Calculations on the (110) surface of ThRu4P12 (Im-3) (ending in half a plane of P over P) with r2SCAN meta-GGA yield a WF of 5.21 eV.

With r²SCAN+rVV10, we obtain for a (0001)-oriented trigonal TiMo2Se4S2 surface (P3m1, No. 156) (S termination above Ti, S and Se) a WF of 6.09 eV.